DFT results

Au2AgNiIn2 in C2, +1% biaxial strain in the (010) plane / DFT-PBEsol / lowest zone-center optical phonon frequency (negative if imaginary): 31.49 cm⁻¹
Cu₃Zn₂Al intermetallic in Cmmm, orthorhombic / DFT-r2SCAN / lowest zone-center optical phonon frequency (negative if imaginary): 28.70 cm⁻¹
Fr₂CuAgTiSe₄ in C222, orthorhombic / PET-MAD-S 1.6+D3(BJ) (machine-learned potential) / lowest zone-center optical phonon frequency (negative if imaginary): 26.00 cm⁻¹
ruthenium palladium nickel germanide (RuPd₂NiGe₂) in P4̄m2, tetragonal, +0.5% uniaxial strain along [001] / DFT-r2SCAN / lowest zone-center optical phonon frequency (negative if imaginary): 73.04 cm⁻¹
zirconium nitride (Zr₄N) in Cmmm, orthorhombic / DFT-r2SCAN / lowest zone-center optical phonon frequency (negative if imaginary): 42.45 cm⁻¹
BaGeF in R3̄m, rhombohedral / SevenNet-0 (machine-learned potential) / lowest zone-center optical phonon frequency (negative if imaginary): 53.10 cm⁻¹
YRu₂SiP in I4mm, tetragonal / DFT-PBEsol / lowest zone-center optical phonon frequency (negative if imaginary): 141.2 cm⁻¹
BaMgAg₂Ga intermetallic in Imm2, orthorhombic / PET-MAD-S 1.6 (machine-learned potential) (remark: doubtful: it relaxed to a cell whose proportions differ from the given one's by over 8%) / lowest zone-center optical phonon frequency (negative if imaginary): 65.37 cm⁻¹